Computed values

Si(111), with one F on each top Si atom, recoil ejection of Si from the surface, kick along the outward normal to the Si atom, which has 4 Si-Si bonds to the surface and lies 2.36 Å below the highest atom, 1.15 nm² cell at 0 K by r2SCAN (remark: this method missed its lab check on differences between elements' cohesive energies) → frozen-geometry removal energy E$_{rem}$ of neutral Si 9.08 eV
rearranged form of bare β-Ga2O3(010), then modified (O replaced by 2 Cl: 0.7 per nm²), recoil ejection of GaCl from the surface, kick along the outward normal to the group GaCl as a whole with ligands that it shared with its neighbours, which has 3 Ga-O and 1 Cl-Ga bonds to the surface and whose Ga lies 0.93 Å below the highest atom, 1.37 nm² cell at 0 K by PBEsol on r2SCAN geometries (remark: not checked against measurements) → energy required to fully detach neutral GaCl without re-optimisation of either fragment 7.85 eV